Relaxed structures from a DFT study of the aqueous equilibrium [Ce(H2PO4)2(H2O)6]⁺ ⇌ [Ce(HPO4)(H2PO4)(H2O)4] + 2 H2O + H⁺; ligand, in any protonation state: phosphate

They can include metastable forms and fragments. Learned potentials proposed many of the starting structures.

A dissolved species (1 Ce, 11 H, 12 O and 2 P atoms, doublet), relaxed in B3LYP-D4 in a continuum of water:
26
pbc="F F F"
Ce -0.452 0.73 0.323
O 1.793 1.025 -0.405
P 2.776 0.235 -1.271
O 3.7 -0.641 -0.315
O 3.633 1.01 -2.207
O 1.902 -0.827 -2.105
O 0.375 -0.826 2.019
P 0.808 -2.008 1.136
O 0.237 -1.682 -0.262
O 2.287 -2.308 1.141
O 0.112 -3.357 1.687
O -1.678 2.93 -0.279
O -2.738 -0.405 0.219
O -0.918 1.946 2.538
O -0.701 0.62 -2.252
H -1.026 1.394 3.329
H -1.453 0.1 -2.577
H -3.502 0.136 -0.041
H -2.408 3.229 0.285
H -2.797 -1.212 -0.317
H -0.854 -3.288 1.769
H 1.26 -1.302 -1.489
H 0.093 0.168 -2.593
H -2.002 3.013 -1.19
H -1.632 2.602 2.577
H 3.188 -1.281 0.282

A dissolved species (1 Ce, 15 H, 14 O and 2 P atoms, doublet), relaxed in B3LYP-D4 in a continuum of water:
32
pbc="F F F"
Ce -0.639 0.338 0.192
O 0.883 -1.046 -1.215
P 2.331 -0.927 -1.646
O 3.218 -0.472 -0.4
O 2.985 -2.093 -2.29
O 2.304 0.364 -2.627
O -1.88 -1.625 -0.034
P -1.521 -3.126 0.135
O -0.777 -3.332 1.456
O -2.682 -4.059 -0.086
O -0.467 -3.422 -1.076
O 0.543 -1.132 1.914
O -2.188 0.348 2.285
O -2.827 1.217 -0.9
O 0.064 1.841 -1.834
O 1.769 1.384 0.923
O -0.904 2.793 1.142
H 2.775 0.234 0.144
H 3.169 0.621 -2.99
H 0.127 -2.642 -1.202
H 1.468 -1.277 1.665
H 0.087 -2.032 1.805
H -2.344 -0.542 2.64
H -1.892 0.878 3.042
H -3.649 0.914 -0.483
H -2.919 2.18 -0.979
H 0.906 1.503 -2.206
H 0.218 2.776 -1.632
H 1.907 1.419 1.884
H 1.932 2.286 0.604
H -0.239 3.422 0.818
H -1.759 3.21 0.952

A dissolved species (1 Ce, 9 H, 11 O and 2 P atoms, doublet), relaxed in B3LYP-D4 in a continuum of water:
23
pbc="F F F"
Ce 0.532 -0.229 -1.157
O 0.114 1.944 -0.323
P -0.848 2.57 0.689
O -0.099 2.684 2.09
O -1.438 3.889 0.341
O -2.028 1.504 0.919
O 0.731 0.34 2.953
P 0.668 -0.731 1.895
O 1.786 -0.664 0.833
O -0.637 -0.734 1.068
O 0.791 -2.123 2.697
O -0.092 -2.705 -1.394
O 2.337 0.153 -2.934
O -1.938 0.05 -1.767
H 0.256 1.805 2.447
H -1.639 0.589 1.069
H 0.787 -2.908 2.123
H 0.568 -3.295 -1.792
H -0.348 -3.13 -0.559
H 2.117 0.743 -3.674
H 3.207 0.449 -2.619
H -2.46 -0.765 -1.844
H -2.366 0.567 -1.06

A dissolved species (1 Ce, 17 H, 15 O and 2 P atoms, doublet), relaxed in B3LYP-D4 in a continuum of water:
35
pbc="F F F"
Ce -0.064 0.678 -0.449
O -1.927 -0.945 -0.184
P -2.078 -2.043 0.858
O -1.871 -1.384 2.3
O -3.334 -2.839 0.878
O -0.812 -3.026 0.68
O 0.438 -0.148 1.818
P 1.652 -0.909 2.422
O 2.681 -1.167 1.311
O 2.209 -0.285 3.669
O 1.068 -2.359 2.884
O -1.694 1.821 1.277
O -0.979 -0.621 -2.689
O 2.536 0.954 -0.297
O 1.077 -1.717 -0.711
O 0.525 3.182 -0.025
O -1.984 1.971 -1.691
O 1 1.629 -2.667
H 1.823 -1.658 -0.043
H -2.09 1.584 -2.575
H -1.48 1.456 2.151
H 0.853 3.674 -0.794
H -1.561 -1.131 -2.093
H 2.776 1.775 0.159
H 1.959 1.481 -2.629
H -0.112 -2.637 0.083
H 0.7 1.167 -3.465
H 0.487 -2.766 2.211
H 1.455 -2.007 -1.554
H -0.237 3.687 0.301
H -0.335 -1.262 -3.026
H -1.807 2.913 -1.845
H 2.768 0.216 0.333
H -2.612 1.553 1.114
H -1.03 -0.837 2.292

A dissolved species (1 Ce, 15 H, 14 O and 2 P atoms, doublet), relaxed in B3LYP-D4 in a continuum of water:
32
pbc="F F F"
Ce -0.596 0.052 0.613
O 1.434 -0.101 -0.761
P 2.784 0.608 -0.492
O 2.379 2.154 -0.901
O 3.906 0.151 -1.376
O 3.073 0.606 1.008
O -1.415 -0.32 -1.652
P -0.969 -1.358 -2.668
O -1.683 -1.115 -4.08
O -1.25 -2.78 -2.283
O 0.57 -1.105 -2.974
O -3.119 0.663 0.689
O 0.85 1.631 2.169
O 1.273 -1.307 1.911
O -1.528 -0.224 3.055
O -1.239 -2.438 0.444
O -0.374 2.429 -0.433
H -0.844 -0.374 3.727
H 0.73 2.569 1.958
H 2.067 -0.75 1.719
H -0.836 2.492 -1.283
H -3.636 0.367 1.455
H -0.615 -3.035 0.884
H -3.626 0.381 -0.09
H 0.583 2.504 -0.654
H -1.553 -0.223 -4.446
H 3.091 2.798 -0.756
H -1.265 -2.721 -0.506
H 1.76 1.399 1.841
H 1.183 -1.308 2.876
H -2.161 -0.951 3.169
H 1.027 -0.695 -2.161

A dissolved species (1 Ce, 13 H, 13 O and 2 P atoms, doublet), relaxed in B3LYP-D4 in a continuum of water:
29
pbc="F F F"
Ce 0.249 0.137 -0.781
O -0.787 0.686 2.974
P 0.694 1.137 2.612
O 0.947 2.398 3.566
O 1.717 0.106 2.984
O 0.706 1.551 1.15
O -1.797 -0.16 0.736
P -1.996 -1.656 0.398
O -0.672 -2.095 -0.249
O -3.207 -1.938 -0.452
O -2.148 -2.369 1.843
O 2.281 1.358 -1.863
O -0.751 2.441 -1.432
O -1.816 -0.234 -2.431
O 1.203 -1.416 -2.637
O 2.21 -0.992 0.5
H -1.262 0.32 2.153
H 0.32 3.13 3.441
H -2.445 -3.293 1.79
H 3.15 0.987 -1.638
H 2.345 2.301 -1.643
H -0.734 3.083 -0.704
H -1.679 2.4 -1.714
H -1.533 -0.7 -3.234
H -2.47 -0.831 -2.008
H 1.06 -2.363 -2.481
H 2.148 -1.329 -2.842
H 2.141 -0.702 1.445
H 2.126 -1.958 0.518

A dissolved species (1 Ce, 11 H, 12 O and 2 P atoms, doublet), relaxed in B3LYP-D4 in a continuum of water:
26
pbc="F F F"
Ce -0.796 0.312 0.28
O 1.352 1.188 0.074
P 2.544 0.972 -0.882
O 2.093 0.858 -2.323
O 3.443 -0.159 -0.387
O 3.431 2.335 -0.843
O 0.359 -1.183 1.947
P 0.961 -2.153 0.942
O 0.324 -1.869 -0.407
O 2.522 -2.103 0.885
O 0.763 -3.669 1.407
O -1.968 2.579 -0.159
O -2.79 -1.159 -0.446
O -1.972 0.951 2.482
O -0.538 0.58 -2.243
H -2.132 0.25 3.135
H -0.82 -0.181 -2.773
H -2.587 -1.869 -1.076
H -2.827 2.749 0.26
H -3.573 -0.711 -0.805
H -0.161 -3.905 1.595
H 3.876 2.475 0.009
H 0.453 0.67 -2.39
H -2.076 2.839 -1.088
H -2.788 1.476 2.456
H 2.908 -1.275 0.351

A dissolved species (1 Ce, 11 H, 12 O and 2 P atoms, doublet), relaxed in B3LYP-D4 in a continuum of water:
26
pbc="F F F"
Ce -0.453 0.739 0.32
O 1.794 1.032 -0.403
P 2.779 0.241 -1.266
O 3.697 -0.64 -0.307
O 3.641 1.015 -2.197
O 1.905 -0.818 -2.105
O 0.356 -0.823 2.016
P 0.797 -2.004 1.133
O 0.236 -1.674 -0.269
O 2.276 -2.301 1.148
O 0.098 -3.354 1.675
O -1.699 2.927 -0.282
O -2.737 -0.398 0.232
O -0.91 1.967 2.529
O -0.694 0.637 -2.257
H -1.016 1.42 3.324
H -1.449 0.128 -2.591
H -3.464 0.048 -0.232
H -2.416 3.229 0.3
H -2.739 -1.311 -0.099
H -0.869 -3.287 1.748
H 1.262 -1.294 -1.492
H 0.098 0.178 -2.595
H -2.05 2.998 -1.184
H -1.626 2.622 2.563
H 3.181 -1.277 0.289

A dissolved species (1 Ce, 15 H, 14 O and 2 P atoms, doublet), relaxed in B3LYP-D4 in a continuum of water:
32
pbc="F F F"
Ce -0.597 0.048 0.612
O 1.429 -0.102 -0.768
P 2.778 0.61 -0.501
O 2.37 2.155 -0.913
O 3.901 0.153 -1.385
O 3.069 0.612 0.998
O -1.424 -0.328 -1.649
P -0.978 -1.366 -2.666
O -1.697 -1.126 -4.075
O -1.254 -2.788 -2.279
O 0.559 -1.109 -2.977
O -3.117 0.666 0.703
O 0.847 1.634 2.165
O 1.278 -1.303 1.913
O -1.517 -0.227 3.057
O -1.233 -2.444 0.447
O -0.382 2.425 -0.437
H -0.819 -0.293 3.729
H 0.725 2.571 1.951
H 2.071 -0.746 1.713
H -0.846 2.483 -1.287
H -3.633 0.37 1.47
H -0.604 -3.039 0.883
H -3.632 0.399 -0.075
H 0.574 2.502 -0.658
H -1.572 -0.234 -4.443
H 3.08 2.801 -0.767
H -1.262 -2.728 -0.504
H 1.756 1.402 1.835
H 1.188 -1.292 2.878
H -2.077 -1.007 3.198
H 1.018 -0.697 -2.166

A dissolved species with 12 outer waters (1 Ce, 41 H, 27 O and 2 P atoms, doublet), relaxed in B3LYP-D4 in a continuum of water:
71
pbc="F F F"
Ce 0.28 0.501 -0.375
O -1.789 -0.777 0.066
P -2.116 -1.763 1.179
O -1.814 -1.036 2.576
O -3.502 -2.31 1.235
O -1.052 -2.949 1.098
O 0.677 -0.205 1.941
P 1.744 -1.105 2.611
O 2.671 -1.709 1.556
O 2.458 -0.422 3.755
O 0.928 -2.327 3.302
O -1.289 2.044 1.176
O -0.522 -0.658 -2.619
O 2.899 0.025 -0.426
O 0.888 -2.133 -0.407
O 1.516 2.781 0.213
O -1.161 2.514 -1.502
O 1.433 1.527 -2.536
H 1.651 -2.171 0.225
H -1.649 2.156 -2.284
H -2.095 1.759 1.686
H 1.256 3.492 -0.393
H -0.985 -1.538 -2.527
H 3.471 0.788 -0.179
H 2.006 0.831 -2.931
H -0.3 -2.736 0.454
H 0.772 1.735 -3.212
H 0.297 -2.749 2.686
H 1.176 -2.539 -1.265
H 1.248 3.089 1.12
H 0.257 -0.83 -3.17
H -0.597 3.22 -1.849
H 2.98 -0.63 0.322
H -1.618 2.578 0.43
H -0.911 -0.608 2.527
O -5.4 1.085 0.72
H -4.909 0.84 -0.104
H -5.784 1.956 0.539
O 1.771 -3.088 -2.786
H 2.25 -2.255 -3.018
H 1.049 -3.157 -3.428
O 0.573 3.314 2.676
H 0.34 4.233 2.875
H -0.241 2.915 2.28
O 3.042 -0.669 -3.017
H 3.928 -0.61 -3.404
H 3.154 -0.507 -2.043
O -2.377 1.125 -3.479
H -2.439 1.327 -4.424
H -1.685 0.426 -3.375
O -3.915 0.151 -1.362
H -3.559 0.572 -2.171
H -3.115 -0.131 -0.854
O -3.428 1.305 2.633
H -4.159 1.192 1.977
H -3.071 0.409 2.787
O -4.322 -2.62 -1.405
H -4.352 -1.653 -1.577
H -4.114 -2.646 -0.441
O 4.16 2.268 0.474
H 3.266 2.665 0.338
H 4.787 2.823 -0.013
O 4.221 1.655 3.258
H 3.575 0.921 3.377
H 4.218 1.855 2.301
O -1.793 -3.017 -2.409
H -1.886 -3.456 -3.267
H -2.72 -2.912 -2.07
O 4.571 -1.669 4.927
H 5.353 -1.269 4.519
H 3.805 -1.223 4.484

A dissolved species with 12 outer waters (1 Ce, 41 H, 27 O and 2 P atoms, doublet), relaxed in B3LYP-D4 in a continuum of water:
71
pbc="F F F"
Ce -0.202 0.983 -0.68
O -1.94 -0.875 -0.257
P -1.803 -2.115 0.616
O -1.519 -1.638 2.104
O -2.948 -3.079 0.615
O -0.484 -2.898 0.155
O 0.393 0.046 1.522
P 1.753 -0.079 2.241
O 2.842 -0.473 1.236
O 2.064 1.197 3.016
O 1.616 -1.231 3.341
O -1.728 2.12 1.116
O -1.075 -0.444 -2.788
O 2.439 1.467 -0.575
O 1.208 -1.249 -0.912
O 0.264 3.555 -0.506
O -2.313 2.031 -1.797
O 0.572 1.883 -3.018
H 1.998 -1.183 -0.335
H -2.315 1.934 -2.762
H -1.288 2.172 2.004
H 0.683 3.909 -1.306
H -1.663 -0.964 -2.209
H 2.569 2.275 -0.028
H 1.536 1.756 -3.205
H 0.209 -2.28 -0.25
H 0.103 1.373 -3.695
H 1.472 -2.15 2.955
H 1.437 -1.618 -1.793
H -0.542 4.105 -0.346
H -0.395 -1.084 -3.1
H -2.402 2.983 -1.633
H 2.761 0.739 0.019
H -2.572 1.624 1.214
H -0.788 -0.942 2.068
O 0.838 -2.359 -3.35
H 0.286 -3.144 -3.097
H 1.258 -2.571 -4.196
O 2.368 3.458 1.379
H 2.213 2.702 1.991
H 1.511 3.615 0.936
O -0.747 -4.317 -2.312
H -0.566 -4.023 -1.398
H -1.713 -4.14 -2.396
O -4.014 0.602 0.766
H -4.514 1.086 0.091
H -3.353 0.064 0.266
O -0.375 2.418 3.458
H -0.208 3.359 3.613
H 0.521 2.012 3.344
O 1.346 -3.631 2.241
H 2.201 -3.577 1.75
H 0.658 -3.501 1.557
O -2.038 4.711 0.34
H -2.132 3.786 0.678
H -2.796 4.854 -0.247
O 3.762 -3.011 1.076
H 3.866 -3.198 0.132
H 3.489 -2.057 1.123
O -3.481 -3.788 -2.025
H -3.37 -3.533 -1.078
H -3.823 -2.991 -2.457
O -5.298 -1.839 1.53
H -4.529 -2.374 1.236
H -5.002 -0.925 1.338
O 4.69 1.774 3.468
H 3.741 1.549 3.299
H 5.051 1.966 2.591
O 3.261 1.459 -3.146
H 3.802 2.232 -3.365
H 3.154 1.481 -2.163

A dissolved species with 12 outer waters (1 Ce, 35 H, 24 O and 2 P atoms, doublet), relaxed in B3LYP-D4 in a continuum of water:
62
pbc="F F F"
Ce -0.089 0.163 1.062
O 2.095 0.682 0.239
P 3.262 -0.041 -0.41
O 4.288 -0.518 0.704
O 4.012 0.723 -1.456
O 2.692 -1.391 -1.062
O 1.162 -0.85 2.952
P 1.658 -2.141 2.279
O 1.014 -2.109 0.862
O 3.154 -2.325 2.238
O 1.047 -3.389 3.081
O -0.881 2.489 0.153
O -2.224 -1.1 1.643
O -0.667 1.623 3.101
O -0.918 -0.228 -1.304
H -0.852 1.118 3.907
H -0.89 -1.12 -1.732
H -3.007 -0.5 1.571
H -1.623 2.79 0.737
H -2.45 -1.92 1.12
H 0.149 -3.17 3.436
H 2.027 -1.814 -0.438
H -0.453 0.37 -1.948
H -1.252 2.427 -0.742
H -1.486 2.139 2.902
H 3.903 -1.209 1.34
O 1.567 -1.209 -3.646
H 1.175 -0.309 -3.589
H 2.054 -1.299 -2.8
O 0.377 1.269 -3.135
H -0.158 1.741 -3.791
H 1.107 1.897 -2.865
O -2.788 -3.361 0.321
H -1.894 -3.683 0.025
H -3.276 -3.186 -0.498
O -4.199 0.738 1.195
H -4.063 0.737 0.209
H -5.141 0.562 1.344
O -0.294 -4.083 -0.457
H 0.219 -3.43 0.081
H -0.34 -3.658 -1.343
O 1.459 3.986 -0.043
H 0.597 3.526 0.073
H 1.234 4.924 -0.133
O 5.644 2.823 -0.676
H 5.111 3.609 -0.864
H 5.067 2.069 -0.939
O -0.601 -2.542 -2.737
H 0.19 -2.145 -3.193
H -1.249 -2.732 -3.432
O -1.181 -2.028 4.07
H -0.448 -1.382 4.036
H -1.707 -1.774 3.279
O 2.419 2.819 -2.369
H 2.119 3.266 -1.543
H 3.029 2.108 -2.065
O -3.508 0.742 -1.401
H -2.6 0.352 -1.391
H -4.023 0.174 -1.993
O -2.804 2.897 2.013
H -3.307 3.691 2.245
H -3.46 2.191 1.778

A dissolved species with 12 outer waters (1 Ce, 35 H, 24 O and 2 P atoms, doublet), relaxed in B3LYP-D4 in a continuum of water:
62
pbc="F F F"
Ce -0.284 0.702 0.785
O 1.99 1.092 0.086
P 3.202 0.246 -0.265
O 4.037 -0.083 1.046
O 4.135 0.815 -1.287
O 2.662 -1.177 -0.78
O 0.794 -0.158 2.818
P 1.224 -1.573 2.393
O 0.742 -1.695 0.92
O 2.706 -1.839 2.537
O 0.459 -2.639 3.294
O -1.68 2.59 -0.357
O -2.345 -0.713 1.353
O -1.308 2.097 2.617
O -0.854 -0.072 -1.625
H -1.208 1.645 3.49
H -1.139 0.714 -2.149
H -3.095 -0.242 0.918
H -1.695 3.483 0.02
H -2.231 -1.6 0.915
H -0.487 -2.384 3.507
H 1.901 -1.496 -0.191
H -0.078 -0.417 -2.135
H -1.496 2.68 -1.327
H -2.264 2.35 2.554
H 3.579 -0.723 1.677
O -1.575 -3.075 0.341
H -0.671 -2.702 0.468
H -1.785 -2.953 -0.612
O -0.768 0.579 4.873
H -1.407 -0.157 4.813
H -0.058 0.277 4.253
O 1.206 1.793 -3.988
H 1.933 2.257 -3.505
H 1.3 0.849 -3.744
O 1.277 -0.912 -3.13
H 1.863 -1.142 -2.373
H 1.128 -1.734 -3.621
O -3.995 1.124 0.17
H -3.249 1.663 -0.183
H -4.642 1.05 -0.547
O 3.854 -3.554 0.679
H 3.446 -3.023 1.4
H 3.728 -2.983 -0.097
O -1.202 2.312 -2.97
H -1.836 2.479 -3.683
H -0.303 2.207 -3.397
O -2.016 -1.782 3.855
H -2.691 -2.447 4.058
H -2.294 -1.365 3.004
O -3.959 2.737 2.403
H -4.467 2.394 3.154
H -4.184 2.148 1.647
O 3.272 3.021 -2.638
H 3.606 2.261 -2.099
H 2.952 3.665 -1.989
O -2.309 -2.346 -2.253
H -1.908 -1.464 -2.073
H -3.266 -2.194 -2.25
O 4.222 -0.24 -3.856
H 3.286 -0.465 -3.984
H 4.24 0.12 -2.941
